orthorhombic Ni2Si (Pnma), Br hopping between interstitial positions, Br kicks out a host Si in its rest configuration, highest-energy saddle point for 3D diffusion, 7×Ni and 2×Si around Br, displaced host Si and Ni
functional: DFT-r2SCAN
Bader charge on Br: -0.46 e
volume of the Br atom's Bader basin: 15.4 Å3

OH-terminated AlN(0001) with H2O replacing OH on one in four of the top Al atoms, Br atom (no bond to the surface; accepting 3 H bonds from O) of reacted HBr (split into Br (with no bond to the surface) and H (on O)), surface coverage 1.00 nm⁻²
functional: r²SCAN on r²SCAN+rVV10 geometries
remark: the slab has an unscreened polarization field; the surface is metastable, as it has a lower form; other products may be lower
atoms-in-molecules (AIM) charge on Br in the ground state: -0.71 e
Bader charge of Br with the core hole (hole charge included): 0.09 e
increase in the adsorbate's Bader electron population with the core hole (an overestimate of the charge transfer): 0.20

bare Ir(111), Br atom (bonded to Ti, and to Ir of the surface; one of 3 alike) of intact adsorbed TiBr4, coverage 0.98 per nm²
functional: r²SCAN on r²SCAN+rVV10 geometries
atoms-in-molecules (AIM) charge on Br in the ground state: -0.39 e
Bader charge of Br with the core hole (hole charge included): 0.05 e
increase in the adsorbate's Bader electron population with the core hole (an overestimate of the charge transfer): 0.68
initial-state ΔBE(Br 3d5/2) range across like atoms (max − min): 0.10 eV

added bromine atom in amorphous Ta2N, in one cell, at the most stable site, with nearby atoms Ta 2.61, Ta 2.63, Ta 2.71, Ta 2.75, Ta 2.76, N 2.89 Å away
functional: DFT-r2SCAN
remark: a most stable site has a host atom moved to another place, and a lower one may have been missed; a learned potential made the glass
Bader charge on Br: -0.78 e
estimated bromine partial volume v_Br: 17.6 Å3
max. host atom displacement (N moves most): 4.24 angstrom

added bromine atom in amorphous Ti35Si22N43, single-cell value, site of lowest energy, neighbors Ti (2.52 Å), Ti (2.63 Å), Ti (2.69 Å), Ti (2.71 Å)
functional: DFT-r2SCAN
remark: a most stable site has a host atom moved to another place, and a lower one may have been missed; a learned potential made the glass
Bader charge on Br: -0.66 e
estimated bromine partial volume v_Br: 26.4 Å3
cell magnetic moment with Br minus without Br: -0.63 μ_B
max. host atom displacement (N moves most): 4.26 angstrom